Computed values

r²SCAN, with a whole hole run on Tl4Nb4O13 (F-43m), element: O, hole: whole finished: cross-section σ at the first oxygen K-edge NEXAFS peak with a full 1s hole = 0.917 Mb
r²SCAN, with a whole hole run on Ni3O8 (R-3), element: O, hole: whole finished: cross-section σ at the first oxygen K-edge NEXAFS peak with a full 1s hole = 3.792 Mb